DFT results

HSE06 hybrid DFT gives Ru(i) in 4H-CSi (ground-state configuration in each charge state) (remark: not checked against measurements) a formation enthalpy change ΔH_f of the defect (q = -1, E_F = E_VBM) at -1.5% hydrostatic volumetric strain of 398 meV, a formation enthalpy change ΔH_f of the defect (q = -1, E_F = E_VBM) at +1.5% hydrostatic volumetric strain of -383 meV, a change in defect formation energy at -2% biaxial strain in the (001) plane for charge state -1, with the Fermi level at the VBM of 896 meV, a change in defect formation energy at +2% biaxial strain in the (001) plane for charge state -1, with the Fermi level at the VBM of -1066 meV, a formation energy at -1% strain under [100] uniaxial stress relative to the unstrained crystal, charge state -1, energetically most favourable orientation, Fermi level at the valence band maximum of 81 meV and a formation energy at +1% strain under [100] uniaxial stress relative to the unstrained crystal, charge state -1, energetically most favourable orientation, Fermi level at the valence band maximum of -265 meV.
HSE06 hybrid DFT predicts that O(i)–Al(Si) in Si (ground-state configuration in each charge state) has a formation enthalpy change ΔH_f of the defect (q = +1, E_F = E_VBM) at -1.5% hydrostatic volumetric strain of 80 meV, a formation enthalpy change ΔH_f of the defect (q = +1, E_F = E_VBM) at +1.5% hydrostatic volumetric strain of -79 meV, a strain-induced change in formation energy of the defect in charge state +1 with the Fermi level at the valence band maximum, most favourable orientation, (001) biaxial strain of -2% of -86 meV, a strain-induced change in formation energy of the defect in charge state +1 with the Fermi level at the valence band maximum, most favourable orientation, (001) biaxial strain of +2% of -126 meV, a formation energy at -1% strain under [110] uniaxial stress relative to the unstrained crystal, charge state +1, energetically most favourable orientation, Fermi level at the valence band maximum of -78 meV and a formation energy at +1% strain under [110] uniaxial stress relative to the unstrained crystal, charge state +1, energetically most favourable orientation, Fermi level at the valence band maximum of -32 meV.
HSE06 hybrid DFT gives Mg(Hf) in ferroelectric orthorhombic HfO2 (ground-state configuration in each charge state) (remark: not checked against measurements) a formation enthalpy change ΔH_f of the defect (q = -2, E_F = E_VBM) at -1.5% hydrostatic volumetric strain of 53 meV, a formation enthalpy change ΔH_f of the defect (q = -2, E_F = E_VBM) at +1.5% hydrostatic volumetric strain of -53 meV, a change in defect formation energy at -2% biaxial strain in the (001) plane for charge state -2, with the Fermi level at the VBM of -30 meV, a change in defect formation energy at +2% biaxial strain in the (001) plane for charge state -2, with the Fermi level at the VBM of -69 meV, a formation energy relative to the unstrained crystal at -1% strain under [100] uniaxial stress, charge -2, Fermi energy at the valence band edge of -32 meV and a formation energy relative to the unstrained crystal at +1% strain under [100] uniaxial stress, charge -2, Fermi energy at the valence band edge of 24 meV.